Q: What does r2SCAN give for BaGd$_{2}$Si$_{3}$O$_{10}$ in P2$_{1}$/m?
A: The electron occupation of the 5p subshell per barium atom is 5.9, the VBM-referenced center of mass of the occupied Ba 5p partial DOS is -10.40 eV, the electron occupation of the 5d subshell per gadolinium atom is 1.1, the VBM-referenced center of mass of the occupied Gd 5d partial DOS is -2.77 eV, the electron occupation of the 4f subshell per gadolinium atom is 7.1 and the VBM-referenced center of mass of the occupied Gd 4f partial DOS is -1.96 eV.

Task: estimate the r2SCAN+rVV10 result for Rb$_{3}$BiPu$_{3}$S$_{8}$ in R$\bar{3}$m.
Answer: ΔH$_{f}$ -1.66 eV per atom